Computed values

- hexagonal La$_{2}$PdAgGe$_{2}$ [No. 187]: MACE-MPA-0 (machine-learned potential) enthalpy of formation -0.79 eV atom⁻¹
- tetragonal MgZrPd$_{2}$ [No. 123]: GGA-PBEsol enthalpy of formation -0.66 eV atom⁻¹
- cubic Cr$_{4}$PtGaS$_{8}$ [No. 216]: r²SCAN enthalpy of formation -0.91 eV atom⁻¹
- monoclinic ZrTaWMo [No. 6]: TM (remark: doubtful: it includes the strain energy of another functional's geometry) enthalpy of formation 0.07 eV atom⁻¹
- monoclinic Po$_{3}$TeCl$_{4}$ [No. 8]: HSE06+D3(BJ) enthalpy of formation -0.48 eV atom⁻¹
- Mg2AuN [R3m, No. 160]: GGA-PBEsol enthalpy of formation -0.61 eV atom⁻¹
- hexagonal MgGa$_{2}$ [No. 189]: HSE (remark: doubtful: it includes the strain energy of another functional's geometry) enthalpy of formation -0.02 eV atom⁻¹ [experimental value: MgGa2 (phase not stated): formation enthalpy = -27.72 kJ/mol (derived from measured fusion and liquid mixing enthalpies, fusion and mixing calorimetry)]
- rhombohedral AuCuBr$_{6}$ [No. 148]: r²SCAN enthalpy of formation -0.27 eV atom⁻¹
- RhNi4Al5 [P4/mmm]: LAK enthalpy of formation -0.71 eV atom⁻¹
- CuGaSn [Fmmm]: GGA-PBEsol enthalpy of formation -0.01 eV atom⁻¹
- orthorhombic Ba$_{2}$SrS$_{3}$ [No. 71]: PET-MAD-S 1.6 (machine-learned potential) enthalpy of formation -2.48 eV atom⁻¹
- Pb4HgS5 [I4]: GGA-PBEsol enthalpy of formation -0.45 eV atom⁻¹
- BaPtZn2 [R-3m]: GGA-PBEsol enthalpy of formation -0.49 eV atom⁻¹
- orthorhombic Cs$_{2}$Rb$_{3}$AgO$_{2}$Te [No. 25]: GGA-PBEsol enthalpy of formation -0.99 eV atom⁻¹
- PdPt3Ag2Ga2 [I4mm]: GGA-PBEsol enthalpy of formation -0.42 eV atom⁻¹
- hexagonal Ta$_{3}$Ti$_{3}$Ge$_{2}$Si [No. 189]: OFR2 enthalpy of formation -0.54 eV atom⁻¹
- ZnSnSSe [P2/m]: HSE enthalpy of formation -0.43 eV atom⁻¹
- Hg3Se2Te [C2]: PBEsol+SOC (remark: doubtful: it includes the strain energy of another functional's geometry) enthalpy of formation -0.17 eV atom⁻¹
- orthorhombic Ca$_{8}$N$_{2}$P$_{2}$TeSe [No. 38]: r²SCAN enthalpy of formation -1.47 eV atom⁻¹
- tetragonal Zr$_{4}$NiPd [No. 123]: r²SCAN enthalpy of formation -0.37 eV atom⁻¹
- In4SiGe3P4 [Cm]: PET-MAD-S 1.6 (machine-learned potential) enthalpy of formation -0.20 eV atom⁻¹
- Li2Pb2PSb [R3m]: HSE (remark: doubtful: it includes the strain energy of another functional's geometry) enthalpy of formation -0.19 eV atom⁻¹
- trigonal CaSnSeO$_{6}$ [No. 149]: r²SCAN enthalpy of formation -1.68 eV atom⁻¹
- monoclinic Zn$_{2}$Sb$_{2}$O$_{7}$ [No. 12]: GGA-PBEsol enthalpy of formation -1.30 eV atom⁻¹